First-principles data

Compound	Symmetry	System	Theory	Work function [eV]
Al2 Co4 Fe1 Zr1	No. 123	(112)-oriented surface	DFT (r2SCAN)	4.37
As2 Nb1 V1	No. 11	(10-1)-oriented surface	DFT (r2SCAN)	4.68
SrLa3Ni2N4	Amm2	(010) surface	DFT-PBEsol	2.65
As8 Li1 V7	No. 12	(11-1)-oriented surface	DFT (r2SCAN)	4.57
MnCr2VTe6	P-31m	(0001) surface	DFT (r2SCAN)	4.32
TiMo2Mn2Ru4Zn2Sb	I4/mmm	(001) surface	DFT (r2SCAN)	4.07
Mn1 Nb2 W6	No. 164	(11-21)-oriented surface	DFT (r2SCAN)	4.30
gallium ferrite	No. 194	(10-14)-oriented surface	r2SCAN+U	6.33
δ-titanium hydride	No. 225	(331)-oriented surface	DFT (r2SCAN)	3.62
Ga2 Mn2 Pa1	No. 139	(114)-oriented surface	DFT (r2SCAN)	3.82
Zr2Co2In	P4/mbm	(100) surface	DFT (r2SCAN)	3.67
Sc4CoPd3Bi4	P-43m	(100) surface	r2SCAN+rVV10	3.94
Co4 La1 Ru1	No. 65	(221)-oriented surface	DFT (r2SCAN)	3.53
Mn3 Mo2 Si1	No. 194	(10-10)-oriented surface	r2SCAN+rVV10	4.57
Be1 O1 Ti3	No. 63	(130)-oriented surface	DFT (r2SCAN)	3.85
Mn3 N1	No. 182	(11-22)-oriented surface	DFT (r2SCAN)	3.67